{"compound": "In1 Ni4 Sb1 Sn2", "space_group": "I4/mmm", "method": "r²SCAN", "remark": "without LO-TO splitting", "highest phonon wavenumber at q = 0 (without LO–TO splitting) [cm^-1]": 199}
{"compound": "SnSSe", "space_group": "P63mc", "method": "rev-vdW-DF2", "remark": "without LO-TO splitting", "highest phonon wavenumber at q = 0 (without LO–TO splitting) [cm^-1]": 310}
{"compound": "Co4 Cu5", "space_group": "I4/mmm", "method": "EAM (force field)", "remark": "without LO-TO splitting", "highest phonon wavenumber at q = 0 (without LO–TO splitting) [cm^-1]": 256}
{"compound": "YPt2Ge2", "space_group": "P4/nmm", "system": "at 9 GPa", "method": "PBEsol", "remark": "without LO-TO splitting", "highest phonon wavenumber at q = 0 (without LO–TO splitting) [cm^-1]": 305}
{"compound": "Al2 Mo2 Ti1", "space_group": "P4/mbm", "method": "PBEsol", "remark": "without LO-TO splitting", "highest phonon wavenumber at q = 0 (without LO–TO splitting) [cm^-1]": 502}
{"compound": "Hg1 Mg1 Se1 Te1", "space_group": "Pmm2", "method": "PET-OMat-S (machine-learned potential)", "remark": "without LO-TO splitting", "highest phonon wavenumber at q = 0 (without LO–TO splitting) [cm^-1]": 258}
{"compound": "Cr5 Ta3", "space_group": "Cmmm", "method": "PET-OMat-S (machine-learned potential)", "remark": "without LO-TO splitting", "highest phonon wavenumber at q = 0 (without LO–TO splitting) [cm^-1]": 290}
{"compound": "B2 FeRh", "space_group": "Pm-3m", "method": "PBEsol", "remark": "without LO-TO splitting", "highest phonon wavenumber at q = 0 (without LO–TO splitting) [cm^-1]": 197}
{"compound": "In5AlSb6", "space_group": "C222", "method": "PET-MAD-S 1.6 (machine-learned potential)", "remark": "without LO-TO splitting", "highest phonon wavenumber at q = 0 (without LO–TO splitting) [cm^-1]": 292}
{"compound": "Al6N4PAs", "space_group": "P3m1", "method": "SevenNet-0 (machine-learned potential)", "remark": "doubtful: it relaxed to a cell whose proportions differ from the given one's by over 8%; without LO-TO splitting", "highest phonon wavenumber at q = 0 (without LO–TO splitting) [cm^-1]": 711}
{"compound": "Hg1 S2 Zn1", "space_group": "P6_3mc", "method": "r²SCAN", "remark": "without LO-TO splitting", "highest phonon wavenumber at q = 0 (without LO–TO splitting) [cm^-1]": 337}
{"compound": "TaWIrRh5", "space_group": "Amm2", "method": "PET-OMat-S (machine-learned potential)", "remark": "without LO-TO splitting", "highest phonon wavenumber at q = 0 (without LO–TO splitting) [cm^-1]": 249}
{"compound": "Cu1 Ru4", "space_group": "I4/m", "method": "MACE-MPA-0 (machine-learned potential)", "remark": "without LO-TO splitting", "highest phonon wavenumber at q = 0 (without LO–TO splitting) [cm^-1]": 197}
{"compound": "C10H4N2S2", "space_group": "P-1", "system": "pressure: 4 GPa", "method": "HSE06+D3(BJ)", "remark": "without LO-TO splitting", "highest phonon wavenumber at q = 0 (without LO–TO splitting) [cm^-1]": 3272}
{"compound": "Au1 Cu7", "space_group": "Fm-3m", "method": "MACE-MPA-0 (machine-learned potential)", "remark": "without LO-TO splitting", "highest phonon wavenumber at q = 0 (without LO–TO splitting) [cm^-1]": 239}
{"compound": "Al2 S5 Se1 Zn3", "space_group": "R3", "method": "PET-OMat-S (machine-learned potential)", "remark": "without LO-TO splitting", "highest phonon wavenumber at q = 0 (without LO–TO splitting) [cm^-1]": 417}